| crystal | symmetry | functional | result |
|---|---|---|---|
| LiBaAgGeS4 | I-4 | DFT (r2SCAN) | field gradient Vzz (Ba) -1.65 ×10²¹ V/m²; field gradient's asymmetry (Ba) 0.00; quadrupole coupling size (Ba) 9.44 MHz; highest NQR line (Ba) 4.72 MHz; field gradient Vzz (Ge) 0.43 ×10²¹ V/m²; field gradient's asymmetry (Ge) 0.00 |
| TiCr4Al | F-43m | DFT (r2SCAN) | field gradient Vzz (Ti) 0.00 ×10²¹ V/m²; field gradient Vzz (Cr) -3.00 ×10²¹ V/m²; field gradient's asymmetry (Cr) 0.00; quadrupole coupling size (Cr) 10.9 MHz; highest NQR line (Cr) 5.44 MHz; field gradient Vzz (Al) 0.00 ×10²¹ V/m² |
| CaYCuS3 | Pnma | DFT (r2SCAN) | field gradient Vzz (Ca) 1.03 ×10²¹ V/m²; field gradient's asymmetry (Ca) 0.82; quadrupole coupling size (Ca) 1.01 MHz; highest NQR line (Ca) 0.202 MHz; field gradient Vzz (Y) 3.65 ×10²¹ V/m²; field gradient's asymmetry (Y) 0.47 |
| BNH2Br2 | Cmc21 | r2SCAN+rVV10 | field gradient Vzz (Br) 45.8 ×10²¹ V/m²; field gradient's asymmetry (Br) 0.09; quadrupole coupling size (Br) 342 MHz; highest NQR line (Br) 171 MHz |
| Y2Fe6Ge3 | P-62m | DFT (r2SCAN) | field gradient Vzz (Y) -1.18 ×10²¹ V/m²; field gradient's asymmetry (Y) 0.90; field gradient Vzz (Ge) 2.36 ×10²¹ V/m²; field gradient's asymmetry (Ge) 0.34; quadrupole coupling size (Ge) 11.2 MHz; highest NQR line (Ge) 1.85 MHz |
| ZrWMoO8 | P3m1 | r2SCAN+rVV10 | field gradient Vzz (Zr) 2.69 ×10²¹ V/m²; field gradient's asymmetry (Zr) 0.00; quadrupole coupling size (Zr) 11.4 MHz; highest NQR line (Zr) 3.43 MHz; field gradient Vzz (W) 6.38 ×10²¹ V/m²; field gradient's asymmetry (W) 0.00 |
| Mg2ZnGa2 | Amm2 | DFT (r2SCAN) | field gradient Vzz (Zn) 5.11 ×10²¹ V/m²; field gradient's asymmetry (Zn) 0.40; quadrupole coupling size (Zn) 15.1 MHz; highest NQR line (Zn) 4.39 MHz |
| Mg(BF4)2 | C2/m | r2SCAN+rVV10 | field gradient Vzz (Mg) 0.47 ×10²¹ V/m²; field gradient's asymmetry (Mg) 0.64; quadrupole coupling size (Mg) 2.26 MHz; highest NQR line (Mg) 0.635 MHz; field gradient Vzz (B) -0.79 ×10²¹ V/m²; field gradient's asymmetry (B) 0.05 |
| C12H26Cl4N2O2Pt | P-1 | r2SCAN+rVV10 | field gradient Vzz (N) -3.28 ×10²¹ V/m²; field gradient's asymmetry (N) 0.73; quadrupole coupling size (N) 1.62 MHz; highest NQR line (N) 1.51 MHz; field gradient Vzz (O) 15.7 ×10²¹ V/m²; field gradient's asymmetry (O) 0.41 |
| Zr2Rh3Si | R-3m | DFT (r2SCAN) | field gradient Vzz (Si) -2.38 ×10²¹ V/m²; field gradient's asymmetry (Si) 0.00 |
| CuPt2S4 | P2/m | DFT (r2SCAN) | field gradient Vzz (Cu) -1.63 ×10²¹ V/m²; field gradient's asymmetry (Cu) 0.88; quadrupole coupling size (Cu) 8.69 MHz; highest NQR line (Cu) 4.88 MHz |
| Ba2FeInO6 | Fm-3m | r2SCAN+U | field gradient Vzz (Ba) 0.00 ×10²¹ V/m²; field gradient Vzz (Fe) 0.00 ×10²¹ V/m²; field gradient Vzz (In) 0.00 ×10²¹ V/m²; field gradient Vzz (O) 13.6 ×10²¹ V/m²; field gradient's asymmetry (O) 0.00; quadrupole coupling size (O) 8.42 MHz |